Simulation summary

Compound  Space group  Method  Maximum polar LO phonon wavenumber [1/cm]
X2-scandium monosilicate  No. 15  r²SCAN  1051